| compound | symmetry | system | functional | result |
|---|---|---|---|---|
| AuAgTi2 | P2/m | superlattice with 4/4 periodicity | HSE | density of states within about 0.4 eV of the Fermi level 0.516 states/eV per atom; spin polarisation near the Fermi level -0.18 %; largest spin moment on one atom 1.331 μB |
| Ga4Co2Mg2SrBa | P4/mmm | superlattice with 2/2 periodicity | SOGGA | density of states within about 0.4 eV of the Fermi level 0.545 states/eV per atom |
| Au2WTaZr4 | P4/mmm | superlattice with 1/1 periodicity | r²SCAN | density of states within about 0.4 eV of the Fermi level 0.871 states/eV per atom |
| Au4Pd | Immm | - | DFT-LDA | density of states within about 0.4 eV of the Fermi level 0.366 states/eV per atom |